Calculated properties

La6BiAsO12 (R-3) | PBEsol+D3 (remark: doubtful: it includes the strain energy of another functional's geometry) | energy of mixing from La3BiO6 and La3AsO6 in the R-3 structure -17.96 meV/atom